Simulation summary

Calculations on Hf on Zr's site next to interstitial O in monoclinic ZrO2 (P21/c) (charge -1, spin 1/2, about C1 symmetry, nucleus: Zr with 8 O at 2.07 to 2.33 Å, 2.11 Å from the atom with the most spin) with r2SCAN on HSE06 geometries (remark: this charge is never the stable one; the isotropic part lacks core polarization; in a test radical the isotropic part was over 25% off the all-electron value) yield a ⁹¹Zr dipolar hyperfine term T (A∥ = a_iso + 2T) of 0.35 MHz.